Calculated properties

* the gas-phase reaction B(NHMe)3 → BH(NHMe)2 + HN=CH2: transition-state theory on PBE0-D3(BJ) (remark: not checked against measurements) common logarithm of the unimolecular rate coefficient in the high-pressure limit (s⁻¹), 200 °C -22.7, common logarithm of the unimolecular rate coefficient in the high-pressure limit (s⁻¹), 300 °C -16.5, common logarithm of the unimolecular rate coefficient in the high-pressure limit (s⁻¹), 400 °C -12.2
* gas-phase reaction Hf(NEtMe)4 → HfH(NEtMe)3 + MeN=CHMe: transition-state theory on ωB97M-V//PBE0-D3(BJ) (remark: not checked against measurements; the saddle lies below the separated products) common logarithm of the unimolecular rate coefficient in the high-pressure limit (s⁻¹), 200 °C -5.2, common logarithm of the unimolecular rate coefficient in the high-pressure limit (s⁻¹), 300 °C -2.0, common logarithm of the unimolecular rate coefficient in the high-pressure limit (s⁻¹), 400 °C 0.3
* gas-phase reaction AsH2(hmds) → AsH + SiMe3(NHSiMe3), hmds: bis(trimethylsilyl)amido: transition-state theory on ωB97M(2)//PBE0-D3(BJ) (remark: not checked against measurements; the products need a change of spin) common logarithm of the unimolecular rate coefficient in the high-pressure limit (s⁻¹), 200 °C -7.2, common logarithm of the unimolecular rate coefficient in the high-pressure limit (s⁻¹), 300 °C -3.6, common logarithm of the unimolecular rate coefficient in the high-pressure limit (s⁻¹), 400 °C -1.1
* gas-phase reaction ZnMe(OiPr) → ZnMe(OH) + propene: transition-state theory on PBE0-D3(BJ) (remark: not checked against measurements) common logarithm of the unimolecular rate coefficient in the high-pressure limit (s⁻¹), 200 °C -13.7, common logarithm of the unimolecular rate coefficient in the high-pressure limit (s⁻¹), 300 °C -8.8, common logarithm of the unimolecular rate coefficient in the high-pressure limit (s⁻¹), 400 °C -5.4
* gas-phase reaction AsH2I → AsH + HI: transition-state theory on PBE0-D3(BJ)//ωB97M-V (remark: not checked against measurements; the products need a change of spin) common logarithm of the unimolecular rate coefficient in the high-pressure limit (s⁻¹), 200 °C -9.2, common logarithm of the unimolecular rate coefficient in the high-pressure limit (s⁻¹), 300 °C -5.1, common logarithm of the unimolecular rate coefficient in the high-pressure limit (s⁻¹), 400 °C -2.2
* the gas-phase reaction GaMe2Et → GaHMe2 + C2H4: transition-state theory on PBE0-D3(BJ) (remark: not checked against measurements) common logarithm of the unimolecular rate coefficient in the high-pressure limit (s⁻¹), 200 °C -4.1, common logarithm of the unimolecular rate coefficient in the high-pressure limit (s⁻¹), 300 °C -1.2, common logarithm of the unimolecular rate coefficient in the high-pressure limit (s⁻¹), 400 °C 0.9
* gas-phase reaction GaMe2(NiPr2) → GaHMe2 + iPrN=CMe2: transition-state theory on PBE0-D3(BJ) (remark: not checked against measurements) common logarithm of the unimolecular rate coefficient in the high-pressure limit (s⁻¹), 200 °C -1.9, common logarithm of the unimolecular rate coefficient in the high-pressure limit (s⁻¹), 300 °C 0.7, common logarithm of the unimolecular rate coefficient in the high-pressure limit (s⁻¹), 400 °C 2.6
* gas-phase reaction GeH3(NEtMe) → GeH2 + HNEtMe: transition-state theory on r2SCAN-D4//PBE0-D3(BJ) (remark: not checked against measurements) common logarithm of the unimolecular rate coefficient in the high-pressure limit (s⁻¹), 200 °C -8.4, common logarithm of the unimolecular rate coefficient in the high-pressure limit (s⁻¹), 300 °C -4.6, common logarithm of the unimolecular rate coefficient in the high-pressure limit (s⁻¹), 400 °C -1.9
* gas-phase reaction AlMe2(O2CH) → AlHMe2 + CO2: transition-state theory on PBE0-D3(BJ) (remark: not checked against measurements; the saddle lies below the separated products) common logarithm of the unimolecular rate coefficient in the high-pressure limit (s⁻¹), 200 °C -6.2, common logarithm of the unimolecular rate coefficient in the high-pressure limit (s⁻¹), 300 °C -2.7, common logarithm of the unimolecular rate coefficient in the high-pressure limit (s⁻¹), 400 °C -0.2
* gas-phase reaction W(NEtMe)5 → WH(NEtMe)4 + MeN=CHMe: transition-state theory on ωB97M(2)//PBE0-D3(BJ) (remark: not checked against measurements; the saddle lies below the separated products) common logarithm of the unimolecular rate coefficient in the high-pressure limit (s⁻¹), 200 °C 0.3, common logarithm of the unimolecular rate coefficient in the high-pressure limit (s⁻¹), 300 °C 2.5, common logarithm of the unimolecular rate coefficient in the high-pressure limit (s⁻¹), 400 °C 4.1
* the gas-phase reaction Si(NHMe)(OMe)3 → SiH(OMe)3 + HN=CH2: transition-state theory on PBE0-D3(BJ) (remark: not checked against measurements) common logarithm of the unimolecular rate coefficient in the high-pressure limit (s⁻¹), 200 °C -24.0, common logarithm of the unimolecular rate coefficient in the high-pressure limit (s⁻¹), 300 °C -17.6, common logarithm of the unimolecular rate coefficient in the high-pressure limit (s⁻¹), 400 °C -13.1
* the gas-phase reaction SiH2(NEt2)2 → Si(NEt2)2 + H2: transition-state theory on CCSD(T)//PBE0-D3(BJ) (remark: not checked against measurements) common logarithm of the unimolecular rate coefficient in the high-pressure limit (s⁻¹), 200 °C -19.9, common logarithm of the unimolecular rate coefficient in the high-pressure limit (s⁻¹), 300 °C -14.1, common logarithm of the unimolecular rate coefficient in the high-pressure limit (s⁻¹), 400 °C -10.0
* gas-phase reaction Hf(iPr)(OMe)3 → HfH(OMe)3 + propene: transition-state theory on ωB97M-V//PBE0-D3(BJ) (remark: not checked against measurements) common logarithm of the unimolecular rate coefficient in the high-pressure limit (s⁻¹), 200 °C -3.9, common logarithm of the unimolecular rate coefficient in the high-pressure limit (s⁻¹), 300 °C -1.0, common logarithm of the unimolecular rate coefficient in the high-pressure limit (s⁻¹), 400 °C 1.1
* the gas-phase reaction Mo(OEt)6 → MoH(OEt)5 + MeCHO: transition-state theory on r2SCAN-D4//PBE0-D3(BJ) (remark: not checked against measurements) common logarithm of the unimolecular rate coefficient in the high-pressure limit (s⁻¹), 200 °C -7.5, common logarithm of the unimolecular rate coefficient in the high-pressure limit (s⁻¹), 300 °C -3.8, common logarithm of the unimolecular rate coefficient in the high-pressure limit (s⁻¹), 400 °C -1.2
* gas-phase reaction Ta(NtBu)(NEt2)3 → Ta(NtBu)H(NEt2)2 + EtN=CHMe: transition-state theory on r2SCAN-D4//PBE0-D3(BJ) (remark: not checked against measurements; the saddle lies below the separated products) common logarithm of the unimolecular rate coefficient in the high-pressure limit (s⁻¹), 200 °C -5.9, common logarithm of the unimolecular rate coefficient in the high-pressure limit (s⁻¹), 300 °C -2.6, common logarithm of the unimolecular rate coefficient in the high-pressure limit (s⁻¹), 400 °C -0.3
* gas-phase reaction Zr(NHMe)(OMe)3 → ZrH(OMe)3 + HN=CH2: transition-state theory on ωB97M-V//PBE0-D3(BJ) (remark: not checked against measurements; the saddle lies below the separated products) common logarithm of the unimolecular rate coefficient in the high-pressure limit (s⁻¹), 200 °C -6.7, common logarithm of the unimolecular rate coefficient in the high-pressure limit (s⁻¹), 300 °C -3.3, common logarithm of the unimolecular rate coefficient in the high-pressure limit (s⁻¹), 400 °C -0.9
* gas-phase reaction W(OEt)6 → W(OH)(OEt)5 + C2H4: transition-state theory on r2SCAN-D4//PBE0-D3(BJ) (remark: not checked against measurements) common logarithm of the unimolecular rate coefficient in the high-pressure limit (s⁻¹), 200 °C -13.2, common logarithm of the unimolecular rate coefficient in the high-pressure limit (s⁻¹), 300 °C -8.5, common logarithm of the unimolecular rate coefficient in the high-pressure limit (s⁻¹), 400 °C -5.1
* gas-phase reaction WEt5 → WHEt4 + C2H4: transition-state theory on PBE0-D3(BJ) (remark: not checked against measurements; the saddle lies below the separated products) common logarithm of the unimolecular rate coefficient in the high-pressure limit (s⁻¹), 200 °C 1.6, common logarithm of the unimolecular rate coefficient in the high-pressure limit (s⁻¹), 300 °C 3.6, common logarithm of the unimolecular rate coefficient in the high-pressure limit (s⁻¹), 400 °C 5.0
* gas-phase reaction TaCl4(NiPr2) → TaCl4(NHiPr) + propene: transition-state theory on CCSD(T)//PBE0-D3(BJ) (remark: not checked against measurements) common logarithm of the unimolecular rate coefficient in the high-pressure limit (s⁻¹), 200 °C -7.9, common logarithm of the unimolecular rate coefficient in the high-pressure limit (s⁻¹), 300 °C -4.1, common logarithm of the unimolecular rate coefficient in the high-pressure limit (s⁻¹), 400 °C -1.3
* gas-phase reaction Pb(NEt2)2 → PbH(NEt2) + EtN=CHMe: transition-state theory on ωB97M-V//PBE0-D3(BJ) (remark: not checked against measurements) common logarithm of the unimolecular rate coefficient in the high-pressure limit (s⁻¹), 200 °C 0.8, common logarithm of the unimolecular rate coefficient in the high-pressure limit (s⁻¹), 300 °C 3.0, common logarithm of the unimolecular rate coefficient in the high-pressure limit (s⁻¹), 400 °C 4.6
* the gas-phase reaction TaH(OMe)4 → Ta(OMe)3 + MeOH: transition-state theory on r2SCAN-D4//PBE0-D3(BJ) (remark: not checked against measurements; the saddle lies below the separated products) common logarithm of the unimolecular rate coefficient in the high-pressure limit (s⁻¹), 200 °C -12.2, common logarithm of the unimolecular rate coefficient in the high-pressure limit (s⁻¹), 300 °C -7.7, common logarithm of the unimolecular rate coefficient in the high-pressure limit (s⁻¹), 400 °C -4.5
* gas-phase reaction TiCp2(OiPr)2 → TiCp2(OH)(OiPr) + propene: transition-state theory on ωB97M(2)//PBE0-D3(BJ) (remark: not checked against measurements) common logarithm of the unimolecular rate coefficient in the high-pressure limit (s⁻¹), 200 °C -14.8, common logarithm of the unimolecular rate coefficient in the high-pressure limit (s⁻¹), 300 °C -9.8, common logarithm of the unimolecular rate coefficient in the high-pressure limit (s⁻¹), 400 °C -6.3
* gas-phase reaction AlH2(OSiMe3) → AlH + SiMe3(OH): transition-state theory on CCSD(T)//PBE0-D3(BJ) (remark: not checked against measurements) common logarithm of the unimolecular rate coefficient in the high-pressure limit (s⁻¹), 200 °C -21.9, common logarithm of the unimolecular rate coefficient in the high-pressure limit (s⁻¹), 300 °C -15.8, common logarithm of the unimolecular rate coefficient in the high-pressure limit (s⁻¹), 400 °C -11.5
* gas-phase reaction SbH2Me → SbH + CH4: transition-state theory on PBE0-D3(BJ) (remark: not checked against measurements; the products need a change of spin) common logarithm of the unimolecular rate coefficient in the high-pressure limit (s⁻¹), 200 °C -6.5, common logarithm of the unimolecular rate coefficient in the high-pressure limit (s⁻¹), 300 °C -3.0, common logarithm of the unimolecular rate coefficient in the high-pressure limit (s⁻¹), 400 °C -0.5